DFT results

## WSSe/WSSe bilayer whose lower layer has its S side up and upper layer its S side down (Se-W-S then S-W-Se from the bottom), stacked midway between AbA BcB and AbA CaC, out-of-plane pressure of 2 GPa, stacking labeled bottom to top, anions in uppercase
rev-vdW-DF2 results
remark: not checked against measurements; sensitive to the choice of valence shells
energy (enthalpy) relative to AbA BcB stacking: 29.02 meV per unit cell
interlayer spacing between the facing atomic planes: 2.919 Å

## bilayer MoSSe in AbA/AbA stacking with the Se planes facing (bottom layer S-Mo-Se, top layer Se-Mo-S, read upward), out-of-plane pressure of 4 GPa, stacking labeled bottom to top, anions in uppercase
DFT (LDA) results
remark: not checked against measurements
energy (enthalpy) relative to AbA BcB stacking: 205.45 meV per unit cell
interlayer spacing between the facing atomic planes: 3.400 Å